DFT results

Within DFT-r2SCAN, Ta3Mn2Ag (P4/mmm, #123) is found to have a volume of 15.3 Å³ per atom.
Within PET-OMat-S+D3(BJ) (machine-learned potential), C10H10Cl2CdN6O2 (P-1, #2) is found to have a volume of 10.7 Å³ per atom.
Within vdW-DF, Zn2Ga3AlIn2 (Immm, #71) is found to have a volume of 22.1 Å³ per atom.
Within PET-OMat-S (machine-learned potential), HfAgZn2 (Fm-3m) is found to have a volume of 16.8 Å³ per atom.
Within r2SCAN+D3(BJ), C4H4TlI3N2 (P-1, #2) (+0.75% uniaxial strain parallel to [010]) is found to have a volume of 20.8 Å³ per atom.
Within DFT-PBEsol, HfZr2NiSi4 (Pm, #6) ((010) in-plane biaxial strain of -0.75%) is found to have a volume of 16.0 Å³ per atom.
TiSi3O8 (P2/m) (+0.5% biaxial strain in the (001) plane) was studied in SevenNet-0 (machine-learned potential), where its volume equals 8.7 Å³ per atom.
Within DFT-PBEsol, Tm2O2Te (P-3m1, #164) is found to have a volume of 18.3 Å³ per atom.
Cs2ZnCl3F2 (Amm2, #38) was studied in PET-OMAD-S (machine-learned potential), where its volume equals 26.5 Å³ per atom.
Within DFT-r2SCAN, SiSn (P-4m2) is found to have a volume of 27.0 Å³ per atom.
Within DFT-PBEsol, TaNbAsBi (Cm, #8) is found to have a volume of 19.7 Å³ per atom.
Within EAM (force field), Fe3Co3Pt2 (Fmmm, #69) ((010) in-plane biaxial strain of -2.25%) is found to have a volume of 11.7 Å³ per atom.
C4H12I2CuN20 (P4nc, #104) was studied in HSE06+D3(BJ), where its volume equals 12.2 Å³ per atom.
Within DFT-PBEsol, CuCa2GaTe4 (I-42m, #121) is found to have a volume of 34.0 Å³ per atom.
Within DFT-r2SCAN, FeGe2 (P4/mmm, #123) ((001)-layered antiferromagnetic order) is found to have a volume of 14.9 Å³ per atom.
Ba2Mg2Sb3 (C2/m, #12) (-0.5% uniaxial strain parallel to [001]) was studied in DFT-HSE06, where its volume equals 34.2 Å³ per atom.